First-principles data

Calculations on an interstitial H atom in ordered Hf₀.₅Zr₀.₅O₂ (Cmmm, No. 65) with DD-RSH-CAM yield a minimum H–O interatomic distance in charge state +1 of 0.96 Å and a minimum H–Hf interatomic distance in charge state -1 of 1.93 Å.
Calculations on an interstitial H atom in MgAl₂O₄ spinel (Fd3̄m, No. 227) with DD-RSH-CAM yield a minimum H–O interatomic distance in charge state +1 of 0.97 Å and a minimum H–Mg interatomic distance in charge state -1 of 1.64 Å.
With DD-RSH-CAM, we obtain for interstitial H in tetragonal PbTiO3 (P4mm) a minimum H–O interatomic distance in charge state +1 of 0.95 Å, a minimum H–O interatomic distance in charge state 0 of 0.96 Å and a minimum H–Ti interatomic distance in charge state -1 of 1.65 Å.
Calculations on an interstitial H atom in MgO with DD-RSH-CAM yield a minimum H–O interatomic distance in charge state +1 of 0.95 Å and a minimum H–Mg interatomic distance in charge state -1 of 1.77 Å.
Calculations on an interstitial H atom in rutile SnO₂ with r2SCAN yield a minimum H–O interatomic distance in charge state +1 of 1.00 Å.
Calculations on H at the O position in HfO₂ (P4₂/nmc, No. 137) with HSE06 yield a minimum H–O interatomic distance in charge state +3 of 0.97 Å, an off-center displacement of H (charge state +3) of 2.00 Å, a minimum H–Hf interatomic distance in charge state +1 of 2.04 Å and an off-center displacement of H (charge state +1) of 0.20 Å.
With r2SCAN, we obtain for an interstitial H atom in alpha-quartz GeO₂ (remark: this charge state isn't settled) a minimum H–O interatomic distance in charge state +1 of 1.02 Å, a minimum H–O interatomic distance in charge state 0 of 1.00 Å and a minimum H–Ge interatomic distance in charge state -1 of 1.52 Å.
With DD-RSH-CAM, we obtain for interstitial H in rutile TiO2 (P42/mnm) a minimum H–O interatomic distance in charge state +1 of 0.97 Å and a minimum H–O interatomic distance in charge state 0 of 0.96 Å.
With HSE06, we obtain for H at the O position in fluorite CeO₂ (remark: this charge state isn't settled) a minimum H–O interatomic distance in charge state +3 of 0.97 Å, an off-center displacement of H (charge state +3) of 1.95 Å, a minimum H–Ce interatomic distance in charge state +1 of 2.43 Å, an off-center displacement of H (charge state +1) of 0.00 Å, a minimum H–Ce interatomic distance in charge state 0 of 2.41 Å and an off-center displacement of H (charge state 0) of 0.08 Å.
Calculations on an interstitial H atom in WO₃ (P2₁/c, No. 14) with HSE06 yield a minimum H–O interatomic distance in charge state +1 of 0.97 Å and a minimum H–O interatomic distance in charge state 0 of 0.98 Å.
With r2SCAN, we obtain for interstitial H in ferroelectric LiNbO3 (R3c) a minimum H–O interatomic distance in charge state 0 of 0.99 Å.